Computed values

DFT (PBEsol) predicts that SrCa2As2 in P-3m1 has an elastic stiffness coefficient c13 of 28.64 GPa, an elastic stiffness coefficient c33 of 44.24 GPa, an elastic stiffness coefficient c44 of 32.46 GPa, a ν_VRH of 0.268, a longitudinal wave speed cL in a polycrystal of 4.385 km s⁻¹ and a speed of sound (shear waves, polycrystal) of 2.470 km s⁻¹.

optB88-vdW predicts that Zr4PdAu in P4/mmm has a calculated E_gap of 0.00 eV.

HSE06 hybrid DFT gives RbK2YI6 in R-3 a maximum phonon frequency at Γ (simulation cell) of 156.2 1/cm and an excess enthalpy over a mechanical mixture of R-3 Rb3YI6 and R-3 K3YI6 of 2.100 meV per atom.

AM05 gives wurtzite beryllium sulphide (biaxial ε∥ = +1%, (0001) plane) an energy relative to the unstrained structure of 1.944 meV per atom and a mean in-plane normal stress in the tension-positive convention of 2.194 GPa.